Calculated properties

r2SCAN meta-GGA run on HfZr3W2Re6 [Cm] finished: net magnetic moment μ = 0.00 μB per atom
r2SCAN meta-GGA run on zinc aluminum selenide [I4122] finished: net magnetic moment μ = 0.00 μB per atom